- L12 Pd₃Fe in Pm3̄m: r2SCAN upper limit of the phonon spectrum 256 1/cm, phonon band centre 148 1/cm, θ_D (from mean phonon frequency) 284 K, widest gap in the phonon density of states 0 1/cm, zero-point vibrational energy 27.5 meV atom⁻¹, constant-volume specific heat capacity at 298 K 0.254 J/g·K
- Al₂SrGeO₆ in C2/c, positive charge carriers (holes): HSE06 + spin-orbit coupling maximum PF/τ at 300 K 5.3 ×10¹⁰ W/(m K² s), maximum PF/τ at 600 K 11 ×10¹⁰ W/(m K² s), maximum PF/τ at 900 K 15 ×10¹⁰ W/(m K² s)
- olivine MnPO₄: r²SCAN+U (remark: has imaginary modes) min. phonon freq. (imag. as negative) -16 1/cm, upper limit of the phonon spectrum 1188 1/cm, frequency of the uppermost LO branch as q → 0 1182 1/cm
- ZnMgSe₂ in Pmc2₁: r²SCAN and r²SCAN+rVV10 high-frequency dielectric constant ε_∞ 5.16, ionic permittivity 2.74, refractive index (RI) 2.27, birefringence 0.032, optical reflectivity at photon energies below E_g 0.151, electronic polarizability α_e 13.5 Å³ per formula unit
- Cu2HgSiSe2S2 in Fmm2: r2SCAN band center of the strongest IR absorption 465 1/cm, integrated intensity of the strongest infrared absorption band 777 km/mol, sum of IR intensities 2215 km/mol, highest polar longitudinal optical phonon frequency 493 1/cm
- PdFe₂Sr₃O₉ in P3̄m1: r²SCAN+U (remark: has imaginary modes; may be too low, without LO-TO splitting) upper limit of the phonon spectrum 644 1/cm
- LaTeCl in P4/nmm, positive charge carriers (holes): r²SCAN + spin-orbit coupling (remark: The undoped crystal's own electrons and holes change the coefficient by 10 μV/K or more up to 10¹⁹ per cm³ at 900 K, and the second set's often at heavier doping and lower temperature too. Those values hang on the gap, and on giving electrons and holes the same relaxation time. r2SCAN usually makes a gap too narrow. HSE06 gives these bands a gap of 0.89 eV) Seebeck coefficient (1e+18 cm⁻³ doping, 600 K) 583 uV/K, Seebeck coefficient (1e+19 cm⁻³ doping, 600 K) 392 uV/K, Seebeck coefficient (1e+20 cm⁻³ doping, 600 K) 206 uV/K, Seebeck coefficient (1e+21 cm⁻³ doping, 600 K) 64 uV/K
- SnSbBS4 in P21, electrons: r²SCAN + spin-orbit coupling Seebeck coefficient (1e+18 cm⁻³ doping, 300 K) -494 uV/K, Seebeck coefficient (1e+19 cm⁻³ doping, 300 K) -301 uV/K, Seebeck coefficient (1e+20 cm⁻³ doping, 300 K) -135 uV/K, Seebeck coefficient (1e+21 cm⁻³ doping, 300 K) -59 uV/K